Relaxed structures from a DFT study of an ordered alloy with P on 1 of 8 As sites in GaAs (F-43m); neutral Ga8As7P cell of symmetry F-43m, in shear on (111) along [11-2]

They can include metastable forms, forms that only their symmetry keeps from distorting, and reference structures, such as a clean host or a free molecule. Many lattices were held, and may come from another functional.

The crystal with its guest (Ga8As7P), relaxed in r2SCAN with the lattice free:
{"group": "F-43m", "cell": {"a": 11.284}, "sites": [["As", "4a", 0, 0, 0], ["As", "24g", 0.0002, 0.25, 0.25], ["Ga", "16e", 0.1226, 0.1226, 0.3774], ["Ga", "16e", 0.1251, 0.1251, 0.8749], ["P", "4b", 0, 0, 0.5]]}

The crystal with its guest (Ga8As7P), relaxed in r2SCAN with its shear strain held at 1.4% and its other strains free:
{"group": "Cm", "cell": {"a": 13.758, "b": 7.992, "c": 8.027, "beta": 125.53}, "sites": [["As", "2a", 0.375, 0, 0.1251], ["As", "2a", 0.3752, 0, 0.6254], ["As", "2a", 0.3753, 0.5, 0.6254], ["As", "4b", 0.1251, 0.2499, 0.6253], ["As", "4b", 0.1252, 0.2499, 0.1252], ["Ga", "2a", 0, 0.5, 0.0003], ["Ga", "2a", 0.4975, 0.5, 0.0021], ["Ga", "2a", 0.4975, 0.5, 0.4927], ["Ga", "2a", 0.5, 0, 0.4996], ["Ga", "4b", 0.2498, 0.2503, 0.4997], ["Ga", "4b", 0.2522, 0.2547, 0.002], ["P", "2a", 0.3751, 0.5, 0.1252]]}

The crystal with its guest (Ga8As7P), relaxed in r2SCAN with its shear strain held at 3.5% and its other strains free:
{"group": "Cm", "cell": {"a": 13.671, "b": 8.014, "c": 8.101, "beta": 125.98}, "sites": [["As", "2a", 0.375, 0, 0.1253], ["As", "2a", 0.3754, 0, 0.6257], ["As", "2a", 0.3758, 0.5, 0.626], ["As", "4b", 0.1254, 0.25, 0.6256], ["As", "4b", 0.1254, 0.25, 0.1257], ["Ga", "2a", 0.4974, 0.5, 0.0019], ["Ga", "2a", 0.4974, 0.5, 0.4923], ["Ga", "2a", 0.4997, 0, 0.499], ["Ga", "2a", 0.4997, 0, 0.9998], ["Ga", "4b", 0.2496, 0.2504, 0.4994], ["Ga", "4b", 0.2518, 0.2548, 0.0016], ["P", "2a", 0.3752, 0.5, 0.1254]]}

The crystal with its guest (Ga8As7P), relaxed in r2SCAN with its shear strain held at 7% and its other strains free:
{"group": "Cm", "cell": {"a": 13.54, "b": 8.052, "c": 8.225, "beta": 126.82}, "sites": [["As", "2a", 0.3752, 0, 0.1256], ["As", "2a", 0.3758, 0, 0.6261], ["As", "2a", 0.3765, 0.5, 0.627], ["As", "4b", 0.1257, 0.2501, 0.1264], ["As", "4b", 0.1258, 0.25, 0.6261], ["Ga", "2a", 0.4971, 0.5, 0.4918], ["Ga", "2a", 0.4971, 0.5, 0.0018], ["Ga", "2a", 0.4991, 0, 0.999], ["Ga", "2a", 0.4992, 0, 0.4982], ["Ga", "4b", 0.2494, 0.2506, 0.4989], ["Ga", "4b", 0.2513, 0.2548, 0.001], ["P", "2a", 0.3754, 0.5, 0.1258]]}

The crystal with its guest (Ga8As7P), relaxed in r2SCAN with its shear strain held at 10.5% and its other strains free:
{"group": "Cm", "cell": {"a": 13.426, "b": 8.092, "c": 8.351, "beta": 127.75}, "sites": [["As", "2a", 0.3755, 0, 0.1261], ["As", "2a", 0.3763, 0, 0.6267], ["As", "2a", 0.3774, 0.5, 0.6279], ["As", "4b", 0.1262, 0.2501, 0.1271], ["As", "4b", 0.1262, 0.25, 0.6263], ["Ga", "2a", 0.4967, 0.5, 0.491], ["Ga", "2a", 0.4967, 0.5, 0.0017], ["Ga", "2a", 0.4986, 0, 0.9986], ["Ga", "2a", 0.4988, 0, 0.4977], ["Ga", "4b", 0.2493, 0.2508, 0.4987], ["Ga", "4b", 0.2507, 0.2546, 0.0002], ["P", "2a", 0.3754, 0.5, 0.1259]]}

The crystal with its guest (Ga8As7P), relaxed in r2SCAN with its shear strain held at 14% and its other strains free:
{"group": "Cm", "cell": {"a": 13.326, "b": 8.132, "c": 8.478, "beta": 128.76}, "sites": [["As", "2a", 0.3758, 0, 0.1264], ["As", "2a", 0.3766, 0, 0.627], ["As", "2a", 0.3783, 0.5, 0.6289], ["As", "4b", 0.1266, 0.2501, 0.6265], ["As", "4b", 0.1266, 0.2502, 0.1276], ["Ga", "2a", 0.4964, 0.5, 0.4904], ["Ga", "2a", 0.4965, 0.5, 0.0018], ["Ga", "2a", 0.498, 0, 0.998], ["Ga", "2a", 0.4982, 0, 0.4972], ["Ga", "4b", 0.249, 0.2511, 0.4984], ["Ga", "4b", 0.2501, 0.2546, 0.9996], ["P", "2a", 0.3756, 0.5, 0.1261]]}

The crystal with its guest (Ga8As7P), relaxed in r2SCAN with its shear strain held at 17.5% and its other strains free:
{"group": "Cm", "cell": {"a": 13.236, "b": 8.172, "c": 8.605, "beta": 129.83}, "sites": [["As", "2a", 0.3759, 0, 0.1265], ["As", "2a", 0.3771, 0, 0.6276], ["As", "2a", 0.3793, 0.5, 0.6298], ["As", "4b", 0.127, 0.2502, 0.6268], ["As", "4b", 0.1272, 0.2503, 0.1282], ["Ga", "2a", 0.496, 0.5, 0.4899], ["Ga", "2a", 0.4963, 0.5, 0.0017], ["Ga", "2a", 0.4974, 0, 0.4964], ["Ga", "2a", 0.4974, 0, 0.9978], ["Ga", "4b", 0.2486, 0.2512, 0.4982], ["Ga", "4b", 0.2496, 0.2547, 0.999], ["P", "2a", 0.376, 0.5, 0.1262]]}

The crystal with its guest (Ga8As7P), relaxed in r2SCAN with its shear strain held at 21% and its other strains free:
{"group": "Cm", "cell": {"a": 13.159, "b": 8.212, "c": 8.731, "beta": 130.95}, "sites": [["As", "2a", 0.376, 0, 0.1262], ["As", "2a", 0.3777, 0, 0.6281], ["As", "2a", 0.3803, 0.5, 0.6308], ["As", "4b", 0.1275, 0.2503, 0.6271], ["As", "4b", 0.1278, 0.2503, 0.1289], ["Ga", "2a", 0.4955, 0.5, 0.4893], ["Ga", "2a", 0.4959, 0.5, 0.0016], ["Ga", "2a", 0.4966, 0, 0.4953], ["Ga", "2a", 0.4969, 0, 0.9974], ["Ga", "4b", 0.2483, 0.2514, 0.4981], ["Ga", "4b", 0.2488, 0.255, 0.9984], ["P", "2a", 0.3763, 0.5, 0.1265]]}

The crystal with its guest (Ga8As7P), relaxed in r2SCAN with its shear strain held at 24.5% and its other strains free:
{"group": "Cm", "cell": {"a": 13.092, "b": 8.25, "c": 8.857, "beta": 132.09}, "sites": [["As", "2a", 0.3763, 0, 0.1264], ["As", "2a", 0.3786, 0, 0.6289], ["As", "2a", 0.3817, 0.5, 0.6318], ["As", "4b", 0.1281, 0.2503, 0.6275], ["As", "4b", 0.1284, 0.2503, 0.1297], ["Ga", "2a", 0.4949, 0.5, 0.488], ["Ga", "2a", 0.4951, 0.5, 0.0011], ["Ga", "2a", 0.4958, 0, 0.4944], ["Ga", "2a", 0.4962, 0, 0.9969], ["Ga", "4b", 0.2479, 0.2549, 0.9977], ["Ga", "4b", 0.2481, 0.2517, 0.498], ["P", "2a", 0.3764, 0.5, 0.1265]]}

The crystal with its guest (Ga8As7P), relaxed in r2SCAN with its shear strain held at 28% and its other strains free:
{"group": "Cm", "cell": {"a": 13.036, "b": 8.284, "c": 8.983, "beta": 133.26}, "sites": [["As", "2a", 0.3768, 0, 0.1268], ["As", "2a", 0.3793, 0, 0.6292], ["As", "2a", 0.3837, 0.5, 0.634], ["As", "4b", 0.1289, 0.2503, 0.6281], ["As", "4b", 0.1291, 0.2504, 0.1303], ["Ga", "2a", 0.4942, 0.5, 0.487], ["Ga", "2a", 0.4943, 0.5, 0.0014], ["Ga", "2a", 0.495, 0, 0.4933], ["Ga", "2a", 0.4951, 0, 0.9959], ["Ga", "4b", 0.2468, 0.2547, 0.9968], ["Ga", "4b", 0.2477, 0.2521, 0.4976], ["P", "2a", 0.3764, 0.5, 0.1267]]}

The crystal with its guest (Ga8As7P), relaxed in r2SCAN with its shear strain held at 31.5% and its other strains free:
{"group": "Cm", "cell": {"a": 12.988, "b": 8.315, "c": 9.11, "beta": 134.43}, "sites": [["As", "2a", 0.3771, 0, 0.1272], ["As", "2a", 0.3803, 0, 0.6304], ["As", "2a", 0.3862, 0.5, 0.6362], ["As", "4b", 0.1299, 0.2505, 0.6287], ["As", "4b", 0.1299, 0.2505, 0.1313], ["Ga", "2a", 0.4935, 0.5, 0.0015], ["Ga", "2a", 0.4935, 0.5, 0.4853], ["Ga", "2a", 0.4938, 0, 0.4921], ["Ga", "2a", 0.4939, 0, 0.9954], ["Ga", "4b", 0.2454, 0.2549, 0.9954], ["Ga", "4b", 0.2473, 0.2526, 0.4973], ["P", "2a", 0.3767, 0.5, 0.1267]]}

The crystal with its guest (Ga8As7P), relaxed in r2SCAN with its shear strain held at 35% and its other strains free:
{"group": "Cm", "cell": {"a": 12.908, "b": 8.346, "c": 9.047, "beta": 134.36}, "sites": [["As", "2a", 0.2499, 0.5, 0.3726], ["As", "2a", 0.2499, 0, 0.868], ["As", "2a", 0.25, 0.5, 0.8613], ["As", "4b", 0.0014, 0.2505, 0.8704], ["As", "4b", 0.4985, 0.2505, 0.3675], ["Ga", "2a", 0.0023, 0.5, 0.0098], ["Ga", "2a", 0.0093, 0, 0.0168], ["Ga", "2a", 0.4911, 0, 0.4986], ["Ga", "2a", 0.4976, 0.5, 0.5052], ["Ga", "4b", 0.25, 0.245, 0.5062], ["Ga", "4b", 0.2502, 0.2528, 0.0032], ["P", "2a", 0.25, 0, 0.373]]}

The crystal with its guest (Ga8As7P), relaxed in r2SCAN with its shear strain held at 45.5% and its other strains free:
{"group": "Cm", "cell": {"a": 12.687, "b": 8.362, "c": 8.433, "beta": 130.65}, "sites": [["As", "2a", 0.2488, 0.5, 0.8502], ["As", "2a", 0.2492, 0, 0.861], ["As", "2a", 0.2496, 0.5, 0.3673], ["As", "4b", 0.0016, 0.2499, 0.8662], ["As", "4b", 0.4969, 0.2502, 0.3605], ["Ga", "2a", 0.0036, 0.5, 0.0161], ["Ga", "2a", 0.0133, 0, 0.0274], ["Ga", "2a", 0.4887, 0, 0.5019], ["Ga", "2a", 0.498, 0.5, 0.51], ["Ga", "4b", 0.2502, 0.246, 0.5132], ["Ga", "4b", 0.2506, 0.2538, 0.0065], ["P", "2a", 0.2503, 0, 0.3733]]}

The crystal with its guest (Ga8As7P), relaxed in r2SCAN with its shear strain held at 42% and its other strains free:
{"group": "Cm", "cell": {"a": 12.744, "b": 8.376, "c": 8.624, "beta": 131.9}, "sites": [["As", "2a", 0.2492, 0.5, 0.8544], ["As", "2a", 0.2495, 0, 0.864], ["As", "2a", 0.2496, 0.5, 0.3691], ["As", "4b", 0.0016, 0.2502, 0.8681], ["As", "4b", 0.4976, 0.2504, 0.3636], ["Ga", "2a", 0.0029, 0.5, 0.0135], ["Ga", "2a", 0.0114, 0, 0.0228], ["Ga", "2a", 0.4892, 0, 0.4999], ["Ga", "2a", 0.4981, 0.5, 0.5085], ["Ga", "4b", 0.2505, 0.2535, 0.0051], ["Ga", "4b", 0.2505, 0.2457, 0.5106], ["P", "2a", 0.2498, 0, 0.3729]]}

The crystal with its guest (Ga8As7P), relaxed in r2SCAN with its shear strain held at 49% and its other strains free:
{"group": "Cm", "cell": {"a": 12.648, "b": 8.332, "c": 8.25, "beta": 129.43}, "sites": [["As", "2a", 0.2469, 0.5, 0.8434], ["As", "2a", 0.2487, 0, 0.857], ["As", "2a", 0.2497, 0.5, 0.3655], ["As", "4b", 0.0021, 0.2496, 0.8648], ["As", "4b", 0.4959, 0.2504, 0.356], ["Ga", "2a", 0.004, 0.5, 0.0198], ["Ga", "2a", 0.0152, 0, 0.0325], ["Ga", "2a", 0.488, 0, 0.5033], ["Ga", "2a", 0.4979, 0.5, 0.5123], ["Ga", "4b", 0.2504, 0.2541, 0.0079], ["Ga", "4b", 0.2507, 0.2461, 0.5177], ["P", "2a", 0.2512, 0, 0.3734]]}

The crystal with its guest (Ga8As7P), relaxed in r2SCAN with its shear strain held at 38.5% and its other strains free:
{"group": "Cm", "cell": {"a": 12.813, "b": 8.374, "c": 8.824, "beta": 133.14}, "sites": [["As", "2a", 0.2497, 0.5, 0.8582], ["As", "2a", 0.2497, 0, 0.8663], ["As", "2a", 0.2498, 0.5, 0.3709], ["As", "4b", 0.0014, 0.2503, 0.8693], ["As", "4b", 0.4983, 0.2505, 0.366], ["Ga", "2a", 0.0025, 0.5, 0.0113], ["Ga", "2a", 0.0102, 0, 0.0197], ["Ga", "2a", 0.4902, 0, 0.4991], ["Ga", "2a", 0.4979, 0.5, 0.5067], ["Ga", "4b", 0.2502, 0.2532, 0.0041], ["Ga", "4b", 0.2502, 0.2454, 0.5081], ["P", "2a", 0.2498, 0, 0.3729]]}

The crystal with its guest (Ga8As7P), relaxed in PBEsol with its shear strain held at 1.4% and its other strains free:
{"group": "Cm", "cell": {"a": 13.737, "b": 7.98, "c": 8.015, "beta": 125.54}, "sites": [["As", "2a", 0.3749, 0, 0.1251], ["As", "2a", 0.3751, 0, 0.6253], ["As", "2a", 0.3754, 0.5, 0.6255], ["As", "4b", 0.1251, 0.2498, 0.6254], ["As", "4b", 0.1252, 0.2499, 0.1252], ["Ga", "2a", 0.4975, 0.5, 0.4925], ["Ga", "2a", 0.4975, 0.5, 0.0022], ["Ga", "2a", 0.5, 0, 0.0001], ["Ga", "2a", 0.5, 0, 0.4995], ["Ga", "4b", 0.2497, 0.2504, 0.4996], ["Ga", "4b", 0.2522, 0.2548, 0.0021], ["P", "2a", 0.3751, 0.5, 0.1252]]}

The crystal with its guest (Ga8As7P), relaxed in PBEsol with its shear strain held at 3.5% and its other strains free:
{"group": "Cm", "cell": {"a": 13.65, "b": 8.003, "c": 8.088, "beta": 125.98}, "sites": [["As", "2a", 0.3751, 0, 0.1254], ["As", "2a", 0.3754, 0, 0.6257], ["As", "2a", 0.3759, 0.5, 0.6261], ["As", "4b", 0.1254, 0.2498, 0.6257], ["As", "4b", 0.1254, 0.2499, 0.1257], ["Ga", "2a", 0.4972, 0.5, 0.4919], ["Ga", "2a", 0.4973, 0.5, 0.002], ["Ga", "2a", 0.4997, 0, 0.9998], ["Ga", "2a", 0.4997, 0, 0.4991], ["Ga", "4b", 0.2496, 0.2504, 0.4994], ["Ga", "4b", 0.2519, 0.2548, 0.0016], ["P", "2a", 0.3752, 0.5, 0.1253]]}

The crystal with its guest (Ga8As7P), relaxed in PBEsol with its shear strain held at 7% and its other strains free:
{"group": "Cm", "cell": {"a": 13.517, "b": 8.041, "c": 8.211, "beta": 126.82}, "sites": [["As", "2a", 0.3753, 0, 0.1257], ["As", "2a", 0.3759, 0, 0.6264], ["As", "2a", 0.3766, 0.5, 0.627], ["As", "4b", 0.1257, 0.2499, 0.6261], ["As", "4b", 0.1258, 0.25, 0.1265], ["Ga", "2a", 0.4969, 0.5, 0.4911], ["Ga", "2a", 0.497, 0.5, 0.0017], ["Ga", "2a", 0.4992, 0, 0.9992], ["Ga", "2a", 0.4992, 0, 0.4983], ["Ga", "4b", 0.2494, 0.2506, 0.499], ["Ga", "4b", 0.2513, 0.2548, 0.0009], ["P", "2a", 0.3753, 0.5, 0.1256]]}

The crystal with its guest (Ga8As7P), relaxed in PBEsol with its shear strain held at 10.5% and its other strains free:
{"group": "Cm", "cell": {"a": 13.402, "b": 8.081, "c": 8.336, "beta": 127.76}, "sites": [["As", "2a", 0.3754, 0, 0.126], ["As", "2a", 0.3763, 0, 0.6268], ["As", "2a", 0.3775, 0.5, 0.628], ["As", "4b", 0.1262, 0.25, 0.6265], ["As", "4b", 0.1263, 0.2501, 0.1271], ["Ga", "2a", 0.4966, 0.5, 0.4905], ["Ga", "2a", 0.4967, 0.5, 0.0016], ["Ga", "2a", 0.4986, 0, 0.4975], ["Ga", "2a", 0.4986, 0, 0.9986], ["Ga", "4b", 0.2491, 0.2508, 0.4987], ["Ga", "4b", 0.2508, 0.2548, 0.0003], ["P", "2a", 0.3756, 0.5, 0.1258]]}

The crystal with its guest (Ga8As7P), relaxed in PBEsol with its shear strain held at 14% and its other strains free:
{"group": "Cm", "cell": {"a": 13.299, "b": 8.122, "c": 8.461, "beta": 128.78}, "sites": [["As", "2a", 0.3757, 0, 0.1262], ["As", "2a", 0.3765, 0, 0.627], ["As", "2a", 0.3787, 0.5, 0.6291], ["As", "4b", 0.1266, 0.2501, 0.6268], ["As", "4b", 0.1267, 0.2502, 0.1278], ["Ga", "2a", 0.4963, 0.5, 0.4899], ["Ga", "2a", 0.4964, 0.5, 0.0016], ["Ga", "2a", 0.4979, 0, 0.9979], ["Ga", "2a", 0.4979, 0, 0.4967], ["Ga", "4b", 0.2489, 0.2513, 0.4984], ["Ga", "4b", 0.2502, 0.2549, 0.9997], ["P", "2a", 0.3758, 0.5, 0.1262]]}

The crystal with its guest (Ga8As7P), relaxed in PBEsol with its shear strain held at 17.5% and its other strains free:
{"group": "Cm", "cell": {"a": 13.209, "b": 8.164, "c": 8.586, "beta": 129.85}, "sites": [["As", "2a", 0.3759, 0, 0.1264], ["As", "2a", 0.3769, 0, 0.6273], ["As", "2a", 0.38, 0.5, 0.6304], ["As", "4b", 0.1272, 0.2503, 0.6271], ["As", "4b", 0.1272, 0.2503, 0.1284], ["Ga", "2a", 0.496, 0.5, 0.4892], ["Ga", "2a", 0.496, 0.5, 0.0018], ["Ga", "2a", 0.4971, 0, 0.9972], ["Ga", "2a", 0.4971, 0, 0.496], ["Ga", "4b", 0.2486, 0.2516, 0.4982], ["Ga", "4b", 0.2495, 0.2549, 0.9991], ["P", "2a", 0.376, 0.5, 0.1263]]}

The crystal with its guest (Ga8As7P), relaxed in PBEsol with its shear strain held at 21% and its other strains free:
{"group": "Cm", "cell": {"a": 13.125, "b": 8.205, "c": 8.709, "beta": 130.97}, "sites": [["As", "2a", 0.3761, 0, 0.1265], ["As", "2a", 0.3775, 0, 0.6279], ["As", "2a", 0.3815, 0.5, 0.6318], ["As", "4b", 0.1278, 0.2503, 0.6274], ["As", "4b", 0.1278, 0.2504, 0.1291], ["Ga", "2a", 0.4954, 0.5, 0.4882], ["Ga", "2a", 0.4955, 0.5, 0.0018], ["Ga", "2a", 0.4964, 0, 0.4952], ["Ga", "2a", 0.4964, 0, 0.9967], ["Ga", "4b", 0.2484, 0.252, 0.498], ["Ga", "4b", 0.2486, 0.255, 0.9983], ["P", "2a", 0.3762, 0.5, 0.1264]]}

The crystal with its guest (Ga8As7P), relaxed in PBEsol with its shear strain held at 24.5% and its other strains free:
{"group": "Cm", "cell": {"a": 13.052, "b": 8.24, "c": 8.831, "beta": 132.11}, "sites": [["As", "2a", 0.3763, 0, 0.1266], ["As", "2a", 0.3785, 0, 0.6288], ["As", "2a", 0.3835, 0.5, 0.6337], ["As", "4b", 0.1285, 0.2504, 0.6279], ["As", "4b", 0.1286, 0.2504, 0.13], ["Ga", "2a", 0.4946, 0.5, 0.4868], ["Ga", "2a", 0.4947, 0.5, 0.0017], ["Ga", "2a", 0.4954, 0, 0.4939], ["Ga", "2a", 0.4955, 0, 0.9962], ["Ga", "4b", 0.2474, 0.255, 0.9972], ["Ga", "4b", 0.2481, 0.2523, 0.4978], ["P", "2a", 0.3764, 0.5, 0.1266]]}

The crystal with its guest (Ga8As7P), relaxed in PBEsol with its shear strain held at 31.5% and its other strains free:
{"group": "Cm", "cell": {"a": 12.919, "b": 8.309, "c": 9.065, "beta": 134.48}, "sites": [["As", "2a", 0.3768, 0, 0.1267], ["As", "2a", 0.3816, 0, 0.6317], ["As", "2a", 0.3891, 0.5, 0.6393], ["As", "4b", 0.1304, 0.2503, 0.629], ["As", "4b", 0.1306, 0.2503, 0.1321], ["Ga", "2a", 0.4924, 0.5, 0.4826], ["Ga", "2a", 0.4926, 0.5, 0.0023], ["Ga", "2a", 0.4931, 0, 0.4908], ["Ga", "2a", 0.4932, 0, 0.9953], ["Ga", "4b", 0.2439, 0.2549, 0.9938], ["Ga", "4b", 0.2478, 0.2532, 0.4978], ["P", "2a", 0.3759, 0.5, 0.126]]}

The crystal with its guest (Ga8As7P), relaxed in PBEsol with its shear strain held at 28% and its other strains free:
{"group": "Cm", "cell": {"a": 12.986, "b": 8.273, "c": 8.952, "beta": 133.29}, "sites": [["As", "2a", 0.3766, 0, 0.1268], ["As", "2a", 0.3797, 0, 0.6299], ["As", "2a", 0.3864, 0.5, 0.6365], ["As", "4b", 0.1294, 0.2504, 0.1309], ["As", "4b", 0.1295, 0.2505, 0.6284], ["Ga", "2a", 0.4936, 0.5, 0.002], ["Ga", "2a", 0.494, 0.5, 0.4851], ["Ga", "2a", 0.4942, 0, 0.4924], ["Ga", "2a", 0.4943, 0, 0.9956], ["Ga", "4b", 0.2458, 0.2549, 0.9957], ["Ga", "4b", 0.248, 0.2529, 0.4977], ["P", "2a", 0.3761, 0.5, 0.1263]]}

The crystal with its guest (Ga8As7P), relaxed in RPBE with its shear strain held at 1.4% and its other strains free:
{"group": "Cm", "cell": {"a": 14.077, "b": 8.177, "c": 8.214, "beta": 125.53}, "sites": [["As", "2a", 0.375, 0, 0.1251], ["As", "2a", 0.3751, 0, 0.6252], ["As", "2a", 0.3753, 0.5, 0.6254], ["As", "4b", 0.1251, 0.25, 0.6253], ["As", "4b", 0.1251, 0.25, 0.1253], ["Ga", "2a", 0.4974, 0.5, 0.4923], ["Ga", "2a", 0.4975, 0.5, 0.0024], ["Ga", "2a", 0.5, 0, 0.0002], ["Ga", "2a", 0.5, 0, 0.4995], ["Ga", "4b", 0.2498, 0.2504, 0.4996], ["Ga", "4b", 0.2523, 0.255, 0.0022], ["P", "2a", 0.3751, 0.5, 0.1252]]}

The crystal with its guest (Ga8As7P), relaxed in RPBE with its shear strain held at 3.5% and its other strains free:
{"group": "Cm", "cell": {"a": 13.991, "b": 8.199, "c": 8.29, "beta": 125.97}, "sites": [["As", "2a", 0.3751, 0, 0.1254], ["As", "2a", 0.3753, 0, 0.6255], ["As", "2a", 0.3757, 0.5, 0.6259], ["As", "4b", 0.1253, 0.25, 0.6255], ["As", "4b", 0.1254, 0.2501, 0.1257], ["Ga", "2a", 0.4973, 0.5, 0.4918], ["Ga", "2a", 0.4974, 0.5, 0.0022], ["Ga", "2a", 0.4996, 0, 0.9997], ["Ga", "2a", 0.4997, 0, 0.499], ["Ga", "4b", 0.2496, 0.2505, 0.4994], ["Ga", "4b", 0.2521, 0.255, 0.0018], ["P", "2a", 0.3752, 0.5, 0.1253]]}

The crystal with its guest (Ga8As7P), relaxed in RPBE with its shear strain held at 7% and its other strains free:
{"group": "Cm", "cell": {"a": 13.854, "b": 8.236, "c": 8.418, "beta": 126.77}, "sites": [["As", "2a", 0.3753, 0, 0.1258], ["As", "2a", 0.3756, 0, 0.6261], ["As", "2a", 0.3763, 0.5, 0.6267], ["As", "4b", 0.1256, 0.25, 0.626], ["As", "4b", 0.1257, 0.2501, 0.1264], ["Ga", "2a", 0.497, 0.5, 0.4911], ["Ga", "2a", 0.4972, 0.5, 0.002], ["Ga", "2a", 0.4992, 0, 0.9992], ["Ga", "2a", 0.4993, 0, 0.4984], ["Ga", "4b", 0.2494, 0.2507, 0.499], ["Ga", "4b", 0.2516, 0.255, 0.0012], ["P", "2a", 0.3753, 0.5, 0.1255]]}

The crystal with its guest (Ga8As7P), relaxed in RPBE with its shear strain held at 10.5% and its other strains free:
{"group": "Cm", "cell": {"a": 13.742, "b": 8.273, "c": 8.55, "beta": 127.71}, "sites": [["As", "2a", 0.3756, 0, 0.126], ["As", "2a", 0.3761, 0, 0.6265], ["As", "2a", 0.3771, 0.5, 0.6276], ["As", "4b", 0.1261, 0.25, 0.6263], ["As", "4b", 0.1261, 0.2502, 0.127], ["Ga", "2a", 0.4966, 0.5, 0.4905], ["Ga", "2a", 0.4968, 0.5, 0.002], ["Ga", "2a", 0.4987, 0, 0.9986], ["Ga", "2a", 0.4988, 0, 0.4977], ["Ga", "4b", 0.2492, 0.2508, 0.4987], ["Ga", "4b", 0.251, 0.255, 0.0007], ["P", "2a", 0.3754, 0.5, 0.1257]]}

The crystal with its guest (Ga8As7P), relaxed in RPBE with its shear strain held at 14% and its other strains free:
{"group": "Cm", "cell": {"a": 13.641, "b": 8.312, "c": 8.68, "beta": 128.73}, "sites": [["As", "2a", 0.3757, 0, 0.1262], ["As", "2a", 0.3765, 0, 0.6269], ["As", "2a", 0.3781, 0.5, 0.6285], ["As", "4b", 0.1265, 0.2501, 0.6265], ["As", "4b", 0.1266, 0.2503, 0.1276], ["Ga", "2a", 0.4963, 0.5, 0.4899], ["Ga", "2a", 0.4965, 0.5, 0.002], ["Ga", "2a", 0.4981, 0, 0.9982], ["Ga", "2a", 0.4982, 0, 0.497], ["Ga", "4b", 0.2489, 0.251, 0.4985], ["Ga", "4b", 0.2505, 0.255, 0.0001], ["P", "2a", 0.3756, 0.5, 0.1258]]}

The crystal with its guest (Ga8As7P), relaxed in RPBE with its shear strain held at 17.5% and its other strains free:
{"group": "Cm", "cell": {"a": 13.555, "b": 8.352, "c": 8.813, "beta": 129.79}, "sites": [["As", "2a", 0.3759, 0, 0.1264], ["As", "2a", 0.3769, 0, 0.6273], ["As", "2a", 0.3792, 0.5, 0.6295], ["As", "4b", 0.127, 0.2502, 0.6267], ["As", "4b", 0.127, 0.2504, 0.1282], ["Ga", "2a", 0.496, 0.5, 0.4894], ["Ga", "2a", 0.4962, 0.5, 0.0021], ["Ga", "2a", 0.4974, 0, 0.9976], ["Ga", "2a", 0.4975, 0, 0.4963], ["Ga", "4b", 0.2487, 0.2514, 0.4983], ["Ga", "4b", 0.2498, 0.2551, 0.9994], ["P", "2a", 0.3758, 0.5, 0.126]]}

The crystal with its guest (Ga8As7P), relaxed in RPBE with its shear strain held at 21% and its other strains free:
{"group": "Cm", "cell": {"a": 13.484, "b": 8.391, "c": 8.947, "beta": 130.91}, "sites": [["As", "2a", 0.3761, 0, 0.1265], ["As", "2a", 0.3774, 0, 0.6277], ["As", "2a", 0.3806, 0.5, 0.6308], ["As", "4b", 0.1275, 0.2503, 0.627], ["As", "4b", 0.1276, 0.2504, 0.1288], ["Ga", "2a", 0.4956, 0.5, 0.4886], ["Ga", "2a", 0.4958, 0.5, 0.0023], ["Ga", "2a", 0.4966, 0, 0.9971], ["Ga", "2a", 0.4968, 0, 0.4956], ["Ga", "4b", 0.2486, 0.2518, 0.4982], ["Ga", "4b", 0.249, 0.2551, 0.9987], ["P", "2a", 0.3759, 0.5, 0.126]]}

The crystal with its guest (Ga8As7P), relaxed in RPBE with its shear strain held at 24.5% and its other strains free:
{"group": "Cm", "cell": {"a": 13.421, "b": 8.425, "c": 9.079, "beta": 132.05}, "sites": [["As", "2a", 0.3765, 0, 0.1268], ["As", "2a", 0.3781, 0, 0.6283], ["As", "2a", 0.3822, 0.5, 0.6324], ["As", "4b", 0.1282, 0.2505, 0.1294], ["As", "4b", 0.1282, 0.2504, 0.6275], ["Ga", "2a", 0.495, 0.5, 0.4875], ["Ga", "2a", 0.4951, 0.5, 0.0023], ["Ga", "2a", 0.4958, 0, 0.9965], ["Ga", "2a", 0.496, 0, 0.4948], ["Ga", "4b", 0.248, 0.255, 0.9979], ["Ga", "4b", 0.2482, 0.2522, 0.4979], ["P", "2a", 0.376, 0.5, 0.1261]]}

The crystal with its guest (Ga8As7P), relaxed in RPBE with its shear strain held at 28% and its other strains free:
{"group": "Cm", "cell": {"a": 13.37, "b": 8.458, "c": 9.213, "beta": 133.21}, "sites": [["As", "2a", 0.3771, 0, 0.1273], ["As", "2a", 0.3787, 0, 0.629], ["As", "2a", 0.3841, 0.5, 0.6341], ["As", "4b", 0.129, 0.2505, 0.1302], ["As", "4b", 0.129, 0.2504, 0.6282], ["Ga", "2a", 0.4943, 0.5, 0.0021], ["Ga", "2a", 0.4943, 0.5, 0.486], ["Ga", "2a", 0.495, 0, 0.9958], ["Ga", "2a", 0.495, 0, 0.4938], ["Ga", "4b", 0.247, 0.2549, 0.997], ["Ga", "4b", 0.2477, 0.2527, 0.4975], ["P", "2a", 0.3761, 0.5, 0.1261]]}

The crystal with its guest (Ga8As7P), relaxed in RPBE with its shear strain held at 35% and its other strains free:
{"group": "Cm", "cell": {"a": 13.24, "b": 8.517, "c": 9.283, "beta": 134.39}, "sites": [["As", "2a", 0.2499, 0.5, 0.8599], ["As", "2a", 0.25, 0, 0.8679], ["As", "2a", 0.2501, 0.5, 0.3723], ["As", "4b", 0.0015, 0.2503, 0.8708], ["As", "4b", 0.4983, 0.2503, 0.3673], ["Ga", "2a", 0.0026, 0.5, 0.01], ["Ga", "2a", 0.0109, 0, 0.019], ["Ga", "2a", 0.4891, 0, 0.4969], ["Ga", "2a", 0.4977, 0.5, 0.5049], ["Ga", "4b", 0.25, 0.2533, 0.0024], ["Ga", "4b", 0.2501, 0.2452, 0.5068], ["P", "2a", 0.25, 0, 0.3745]]}
